Computed values

| crystal | symmetry | system | functional | remark | result |
|---|---|---|---|---|---|
| HfO2(-111) (monoclinic, fluorinated, F coverage 18.3 nm⁻²) | - | surface Hf atom (bonded to 4 O and 4 F; 2.4 Å below the adsorbate-free surface's top heavy atom) beside reacted AlMe3 (split into CH3Al (on F) and C2H6 (with no bond to the surface)), coverage 0.76 per nm² | r2SCAN on r2SCAN+rVV10 geometries | the surface is metastable, as it has a lower form; other products may be lower; less sure, as electrons probably drifted into a level that the hole pulls down | net Bader charge of the core-ionized hafnium atom, core-hole charge included 2.22 e |
| clean β-Si3N4(0001) surface | - | Hf atom (bonded to 9 N of the surface) of the adsorbed product of the step HfCl3* → HfCl2* + Cl* (earlier: HfCl4 dissociates at its bond to Cl), coverage 0.67 per nm² | r2SCAN on r2SCAN+rVV10 geometries | the surface is metastable, as it has a lower form; the product may have lower forms | Hf Bader charge (ground state) 2.34 e |
| monoclinic HfO2(010) between W(110) electrodes with 5.6 more O per nm² | - | Hf atom (bonded to 6 O at 1.99 to 2.11 Å; 2.9 Å into the monoclinic HfO2(010) from the electrode's outer plane) in a stack | r2SCAN | one small model of the interface | Hf Bader charge (ground state) 2.69 e; occupancy gain of the atom carrying the core hole (states within about ±1 eV of EF) 0.43 |
| orthorhombic Hf0.5Zr0.5O2 between W(001) electrodes | - | Hf atom (bonded to 6 O at 2.07 to 2.25 Å; 2.6 Å into the orthorhombic Hf0.5Zr0.5O2 from the electrode's outer plane that the polarization points towards) in a stack | r2SCAN | one small model of the interface | Hf Bader charge (ground state) 2.40 e; occupancy gain of the atom carrying the core hole (states within about ±1 eV of EF) 0.55 |
| clean (100) surface of silicon with p(2×2) ordering of buckled dimers | - | Hf atom (in C9H17HfN2; bonded to 2 N and 5 C, and to 2 Si of the surface) of the adsorbed product of the step HfCp(NMe2)3 → Hf(C5H5)(NMe2)2* + NMe2*, coverage 0.85 per nm² | r2SCAN on r2SCAN+rVV10 geometries | the product may have lower forms | Hf Bader charge (ground state) 2.03 e |
| amorphous HfO2 between Pt(111) electrodes | - | Hf atom (bonded to 5 O at 2.02 to 2.19 Å and 2 Pt at 2.63 to 3.39 Å; 2.3 Å into the amorphous HfO2 from the electrode's outer plane) in a stack | r2SCAN | one small model of the interface; the stack has a lower, rebuilt form | Hf Bader charge (ground state) 2.54 e; occupancy gain of the atom carrying the core hole (states within about ±1 eV of EF) 0.11 |
| amorphous SiO2 bearing 4.1 silicon-bound CH3 groups per square nanometer | - | Hf atom (bonded to 4 I, and to 2 O of the surface) of intact adsorbed HfI4, coverage 0.69 per nm² | r2SCAN on r2SCAN+rVV10 geometries | one small patch, and a learned potential made the glass; at best metastable, as a reacted form is lower | Hf Bader charge (ground state) 2.12 e; net Bader charge of the core-ionized hafnium atom, core-hole charge included 1.90 e; adsorbate Bader electron gain in the core-hole state (overstates charge transfer) 0.14 |
| an extra Hf atom in amorphous Ta36Si14N50 | - | relaxed from the largest voids, mean over sites | r2SCAN | a learned potential made the glass | net Bader charge on Hf in the relaxed resting position 2.23 e; Hf Bader volume at the local minimum 11.7 Å3; μ(Hf) at the equilibrium site 0.0 μB; equilibrium distance between Hf and the closest atom 2.10 Å |
| H:Si0.5Ge0.5(100)-(2×1) with both atoms of every dimer singly H-terminated | - | Hf atom (in C6H18HfN3; bonded to 3 N, and to Si of the surface) of the adsorbed product of the step Si-H* + Hf(NMe2)4 → Si-Hf(NMe2)3* + HNMe2, coverage 0.82 per nm² | r2SCAN on r2SCAN+rVV10 geometries | one random arrangement of the alloy; the product may have lower forms | Hf Bader charge (ground state) 2.15 e; net Bader charge of the core-ionized hafnium atom, core-hole charge included 1.99 e; adsorbate Bader electron gain in the core-hole state (overstates charge transfer) 0.45 |
| monoclinic hafnium zirconate (HfZrO4) | Pc | defect pair of N at the O position and C at the O position, polar orthorhombic phase, Hf and Zr in alternate (001) planes, charge +3, on the O site with 2 Hf at 2.04 to 2.13 Å and 1 Zr at 2.17 Å and the O site with 2 Hf at 2.13 to 2.25 Å and 2 Zr at 2.13 to 2.26 Å, atom: Hf with 5 O at 2.05 to 2.14 Å, 1 N at 2.22 Å and 1 C at 2.32 Å, 2.2 Å from the defect | r2SCAN | - | net Bader charge on Hf in the ground state 2.55 e; Δq_Bader(Hf) relative to the pristine bulk -0.11 e |
| (111) face of TiN with NH filling all positions of the missing next nitrogen layer | - | Hf atom (in Cl3Hf; bonded to 3 Cl, and to 3 N of the surface) of the adsorbed product of the step N-H* + HfCl4 → N-HfCl3* + HCl, coverage 1.08 per nm² | r2SCAN on r2SCAN+rVV10 geometries | an idealized termination; the product may have lower forms | Hf Bader charge (ground state) 2.41 e; net Bader charge of the core-ionized hafnium atom, core-hole charge included 2.32 e; adsorbate Bader electron gain in the core-hole state (overstates charge transfer) 0.89 |
| TiN(001)/a-HfO2/TiN(001) MIM structure with 5.2 added oxygen atoms per nm² | - | Hf atom (bonded to 7 O at 2.03 to 2.82 Å; 3.0 Å from the defect's centre; 2.8 Å into the amorphous HfO2 from the electrode's outer plane) at F on N's site (in the electrode's outer plane) in a stack | r2SCAN | one small model of the interface; the stack has a lower, rebuilt form; includes a wider rearrangement of the stack; atoms move off their sites | Hf Bader charge (ground state) 2.73 e; occupancy gain of the atom carrying the core hole (states within about ±1 eV of EF) 0.40 |